Calculated properties

Formula  Symmetry  Case  Theory  Computed Eg^dir [eV]
Na2 Te1  No. 225  r2SCAN+rVV10 optimized structure  QSGW  4.69